Ge/Si0.6875Ge0.3125, strained to Si0.03125Ge0.96875 (110) | HSE06 with spin–orbit coupling | conduction band lineup (Si0.6875Ge0.3125 measured from Ge) -0.266 eV | valence band lineup (Ge measured from Si0.6875Ge0.3125) 0.418 eV | calculated band gap of Ge 0.710 eV | calculated band gap of Si0.6875Ge0.3125 0.863 eV
InAs/In0.5Al0.25Ga0.25As0.5625Sb0.4375, strained to InAs (001) | HSE06 with spin–orbit coupling | conduction band lineup (In0.5Al0.25Ga0.25As0.5625Sb0.4375 measured from InAs) 0.571 eV | valence band lineup (InAs measured from In0.5Al0.25Ga0.25As0.5625Sb0.4375) -0.222 eV | calculated band gap of InAs 0.300 eV | calculated band gap of In0.5Al0.25Ga0.25As0.5625Sb0.4375 0.648 eV
MgS0.4375Se0.4375Te0.125/In0.9375Al0.0625As0.5P0.5, strained to InP (110) | HSE06 with spin–orbit coupling (remark: this method failed a lab check: barrier for electrons) | conduction band lineup (In0.9375Al0.0625As0.5P0.5 measured from MgS0.4375Se0.4375Te0.125) -0.820 eV
Si/Si0.65625Ge0.34375 on Si(001) | HSE06 with spin–orbit coupling | conduction band lineup (Si0.65625Ge0.34375 measured from Si) 0.112 eV | valence band lineup (Si measured from Si0.65625Ge0.34375) -0.359 eV | calculated band gap of Si 1.12 eV | calculated band gap of Si0.65625Ge0.34375 0.875 eV
Al0.3125Ga0.6875As0.875P0.125/In0.25Ga0.75As, strained to GaAs (001) | HSE06 with spin–orbit coupling | conduction band lineup (In0.25Ga0.75As measured from Al0.3125Ga0.6875As0.875P0.125) -0.538 eV | valence band lineup (Al0.3125Ga0.6875As0.875P0.125 measured from In0.25Ga0.75As) -0.324 eV | calculated band gap of Al0.3125Ga0.6875As0.875P0.125 1.81 eV | calculated band gap of In0.25Ga0.75As 0.950 eV
GaAs/In0.3125Al0.5625Ga0.125As, strained to GaAs (001) | HSE06 with spin–orbit coupling | conduction band lineup (In0.3125Al0.5625Ga0.125As measured from GaAs) 0.239 eV | valence band lineup (GaAs measured from In0.3125Al0.5625Ga0.125As) 0.180 eV | calculated band gap of GaAs 1.30 eV | calculated band gap of In0.3125Al0.5625Ga0.125As 1.72 eV
Ge/GaAs0.75P0.125Sb0.125, strained to Ge (110) | HSE06 with spin–orbit coupling (remark: this method failed a lab check: barrier for electrons) | conduction band lineup (GaAs0.75P0.125Sb0.125 measured from Ge) 0.0519 eV
AlP/Al0.8125Ga0.1875P, strained to GaP (001) | HSE06 with spin–orbit coupling | conduction band lineup (Al0.8125Ga0.1875P measured from AlP) 0.110 eV | valence band lineup (AlP measured from Al0.8125Ga0.1875P) -0.106 eV | calculated band gap of AlP 2.20 eV | calculated band gap of Al0.8125Ga0.1875P 2.21 eV
GaAs0.3125P0.6875/In0.0625Al0.9375As0.75P0.25, strained to GaAs (001) | HSE06 with spin–orbit coupling | conduction band lineup (In0.0625Al0.9375As0.75P0.25 measured from GaAs0.3125P0.6875) -0.130 eV | valence band lineup (GaAs0.3125P0.6875 measured from In0.0625Al0.9375As0.75P0.25) 0.439 eV | calculated band gap of GaAs0.3125P0.6875 1.66 eV | calculated band gap of In0.0625Al0.9375As0.75P0.25 1.97 eV
In0.8125Ga0.1875P/In0.6875Al0.3125P, strained to In0.625Al0.375As (001) | HSE06 with spin–orbit coupling | conduction band lineup (In0.6875Al0.3125P measured from In0.8125Ga0.1875P) 0.360 eV | valence band lineup (In0.8125Ga0.1875P measured from In0.6875Al0.3125P) 0.105 eV | calculated band gap of In0.8125Ga0.1875P 1.28 eV | calculated band gap of In0.6875Al0.3125P 1.74 eV
Zn0.1875Cd0.8125Se/Hg0.1875Zn0.125Cd0.25Mg0.4375Se, strained to InP (001) | HSE06 with spin–orbit coupling | conduction band lineup (Hg0.1875Zn0.125Cd0.25Mg0.4375Se measured from Zn0.1875Cd0.8125Se) 0.234 eV | valence band lineup (Zn0.1875Cd0.8125Se measured from Hg0.1875Zn0.125Cd0.25Mg0.4375Se) 0.204 eV | calculated band gap of Zn0.1875Cd0.8125Se 1.46 eV | calculated band gap of Hg0.1875Zn0.125Cd0.25Mg0.4375Se 1.90 eV
Zn0.1875Cd0.8125Se/Al0.75Ga0.25Sb, strained to ZnTe (110) | HSE06 with spin–orbit coupling (remark: this method failed a lab check: barrier for electrons) | conduction band lineup (Al0.75Ga0.25Sb measured from Zn0.1875Cd0.8125Se) 1.21 eV
In0.9375Ga0.0625As0.9375Sb0.0625/In0.75Al0.25As, strained to InAs (001) | HSE06 with spin–orbit coupling | conduction band lineup (In0.75Al0.25As measured from In0.9375Ga0.0625As0.9375Sb0.0625) 0.332 eV | valence band lineup (In0.9375Ga0.0625As0.9375Sb0.0625 measured from In0.75Al0.25As) 0.140 eV | calculated band gap of In0.9375Ga0.0625As0.9375Sb0.0625 0.202 eV | calculated band gap of In0.75Al0.25As 0.674 eV
Zn0.125Cd0.875Te/Hg0.4375Mg0.5625Te on Zn0.25Cd0.75Te(001) | HSE06 with spin–orbit coupling | conduction band lineup (Hg0.4375Mg0.5625Te measured from Zn0.125Cd0.875Te) -0.113 eV | valence band lineup (Zn0.125Cd0.875Te measured from Hg0.4375Mg0.5625Te) 0.139 eV | calculated band gap of Zn0.125Cd0.875Te 1.30 eV | calculated band gap of Hg0.4375Mg0.5625Te 1.33 eV
β-Ga2O3/β-AlIn0.5Ga0.5O3, strained to β-Al0.25Ga1.75O3 (010) | a dielectric-dependent hybrid with spin–orbit coupling | conduction band lineup (β-AlIn0.5Ga0.5O3 measured from β-Ga2O3) 0.0223 eV | calculated band gap of β-Ga2O3 5.11 eV | calculated band gap of β-AlIn0.5Ga0.5O3 5.16 eV
InAs0.9375Sb0.0625/In0.4375Al0.5625As, strained to In0.9375Ga0.0625As (001) | HSE06 with spin–orbit coupling | conduction band lineup (In0.4375Al0.5625As measured from InAs0.9375Sb0.0625) 0.704 eV | valence band lineup (InAs0.9375Sb0.0625 measured from In0.4375Al0.5625As) 0.247 eV | calculated band gap of InAs0.9375Sb0.0625 0.216 eV | calculated band gap of In0.4375Al0.5625As 1.17 eV
In0.1875Ga0.8125P/GaAs0.5625P0.4375, strained to GaAs (001) | HSE06 with spin–orbit coupling | conduction band lineup (GaAs0.5625P0.4375 measured from In0.1875Ga0.8125P) 0.0546 eV | valence band lineup (In0.1875Ga0.8125P measured from GaAs0.5625P0.4375) -0.231 eV | calculated band gap of In0.1875Ga0.8125P 1.85 eV | calculated band gap of GaAs0.5625P0.4375 1.67 eV
GaAs0.5Sb0.5/In0.9375Al0.0625As on InAs(001) | HSE06 with spin–orbit coupling | conduction band lineup (In0.9375Al0.0625As measured from GaAs0.5Sb0.5) -0.371 eV | valence band lineup (GaAs0.5Sb0.5 measured from In0.9375Al0.0625As) 0.466 eV | calculated band gap of GaAs0.5Sb0.5 0.299 eV | calculated band gap of In0.9375Al0.0625As 0.394 eV
AlAs0.625P0.375/In0.0625Ga0.9375P, strained to AlAs0.625P0.375 (001) | HSE06 with spin–orbit coupling | conduction band lineup (In0.0625Ga0.9375P measured from AlAs0.625P0.375) 0.184 eV | valence band lineup (AlAs0.625P0.375 measured from In0.0625Ga0.9375P) -0.357 eV | calculated band gap of AlAs0.625P0.375 2.03 eV | calculated band gap of In0.0625Ga0.9375P 1.85 eV
KNbO3/Ba0.5Sr0.5Hf0.25Ti0.75O3 on SrTiO3(001) | a dielectric-dependent hybrid with spin–orbit coupling (remark: this method failed a lab check: barrier for electrons) | conduction band lineup (Ba0.5Sr0.5Hf0.25Ti0.75O3 measured from KNbO3) 0.768 eV
In0.625Ga0.375As/In0.625Al0.375As0.4375P0.5625, strained to In0.5Al0.5As (001) | HSE06 with spin–orbit coupling | conduction band lineup (In0.625Al0.375As0.4375P0.5625 measured from In0.625Ga0.375As) 0.662 eV | valence band lineup (In0.625Ga0.375As measured from In0.625Al0.375As0.4375P0.5625) 0.402 eV | calculated band gap of In0.625Ga0.375As 0.540 eV | calculated band gap of In0.625Al0.375As0.4375P0.5625 1.60 eV
LaScO3/BaZrO3, strained to La0.5Y0.5LuO3 (001) | a dielectric-dependent hybrid with spin–orbit coupling (remark: this method failed a lab check: barrier for electrons) | conduction band lineup (BaZrO3 measured from LaScO3) -1.17 eV
In0.125Al0.6875Ga0.1875P/Al0.875Ga0.125As0.9375P0.0625, strained to In0.25Ga0.75P (001) | HSE06 with spin–orbit coupling | conduction band lineup (Al0.875Ga0.125As0.9375P0.0625 measured from In0.125Al0.6875Ga0.1875P) 0.107 eV | valence band lineup (In0.125Al0.6875Ga0.1875P measured from Al0.875Ga0.125As0.9375P0.0625) -0.424 eV | calculated band gap of In0.125Al0.6875Ga0.1875P 2.14 eV | calculated band gap of Al0.875Ga0.125As0.9375P0.0625 1.82 eV
Al0.1875Ga0.8125As0.1875P0.8125/GaAs0.1875P0.8125, strained to AlP (110) | HSE06 with spin–orbit coupling | conduction band lineup (GaAs0.1875P0.8125 measured from Al0.1875Ga0.8125As0.1875P0.8125) 0.0996 eV | valence band lineup (Al0.1875Ga0.8125As0.1875P0.8125 measured from GaAs0.1875P0.8125) -0.105 eV | calculated band gap of Al0.1875Ga0.8125As0.1875P0.8125 2.10 eV | calculated band gap of GaAs0.1875P0.8125 2.09 eV
Al0.1875Ga0.8125N/Al0.0625Ga0.9375N, strained to Al0.1875Ga0.8125N (10−10) | HSE06 with spin–orbit coupling | conduction band lineup (Al0.0625Ga0.9375N measured from Al0.1875Ga0.8125N) -0.128 eV | calculated band gap of Al0.1875Ga0.8125N 3.62 eV | calculated band gap of Al0.0625Ga0.9375N 3.41 eV
Zn0.0625Cd0.9375Se/Hg0.1875Cd0.125Mg0.6875Se, strained to Zn0.25Cd0.75Se (001) | HSE06 with spin–orbit coupling | conduction band lineup (Hg0.1875Cd0.125Mg0.6875Se measured from Zn0.0625Cd0.9375Se) 0.451 eV | valence band lineup (Zn0.0625Cd0.9375Se measured from Hg0.1875Cd0.125Mg0.6875Se) 0.435 eV | calculated band gap of Zn0.0625Cd0.9375Se 1.39 eV | calculated band gap of Hg0.1875Cd0.125Mg0.6875Se 2.28 eV
InAs/MgSe0.4375Te0.5625, strained to InAs (110) | HSE06 with spin–orbit coupling (remark: this method failed a lab check: barrier for electrons) | conduction band lineup (MgSe0.4375Te0.5625 measured from InAs) 1.55 eV
SrZrO3/BaHf0.5Sn0.5O3 on SrZrO3(001) | a dielectric-dependent hybrid with spin–orbit coupling (remark: this method failed a lab check: barrier for electrons) | conduction band lineup (BaHf0.5Sn0.5O3 measured from SrZrO3) 0.695 eV
In0.75Ga0.25P/In0.75Al0.25P, strained to InP (001) | HSE06 with spin–orbit coupling | conduction band lineup (In0.75Al0.25P measured from In0.75Ga0.25P) 0.291 eV | valence band lineup (In0.75Ga0.25P measured from In0.75Al0.25P) 0.130 eV | calculated band gap of In0.75Ga0.25P 1.34 eV | calculated band gap of In0.75Al0.25P 1.76 eV
Zn0.5625Cd0.4375Se/Zn0.4375Cd0.3125Mg0.25S0.125Se0.875, strained to Zn0.625Cd0.375Se (001) | HSE06 with spin–orbit coupling | conduction band lineup (Zn0.4375Cd0.3125Mg0.25S0.125Se0.875 measured from Zn0.5625Cd0.4375Se) 0.205 eV | valence band lineup (Zn0.5625Cd0.4375Se measured from Zn0.4375Cd0.3125Mg0.25S0.125Se0.875) 0.271 eV | calculated band gap of Zn0.5625Cd0.4375Se 1.80 eV | calculated band gap of Zn0.4375Cd0.3125Mg0.25S0.125Se0.875 2.27 eV
β-Al1.5In0.5O3/β-In0.25Ga1.75O3 on β-Al1.5In0.5O3(001) | a dielectric-dependent hybrid with spin–orbit coupling | conduction band lineup (β-In0.25Ga1.75O3 measured from β-Al1.5In0.5O3) -0.947 eV | calculated band gap of β-Al1.5In0.5O3 6.10 eV | calculated band gap of β-In0.25Ga1.75O3 4.86 eV
Si0.9375Ge0.0625/Si0.71875Ge0.28125 on Si(001) | HSE06 with spin–orbit coupling | conduction band lineup (Si0.71875Ge0.28125 measured from Si0.9375Ge0.0625) 0.0725 eV | valence band lineup (Si0.9375Ge0.0625 measured from Si0.71875Ge0.28125) -0.231 eV | calculated band gap of Si0.9375Ge0.0625 1.07 eV | calculated band gap of Si0.71875Ge0.28125 0.915 eV